Simulation summary

We ran r2SCAN on the Σ51 (117)[1-10] symmetric tilt grain boundary in diamond-cubic Si (remark: from thin grains and few k-points, so it can be tenths of an eV off; may depend on the cell's size) and found that its highest occupied level relative to the bulk valence band maximum is -0.21 eV and its lowest empty level relative to the bulk conduction band minimum is 0.05 eV.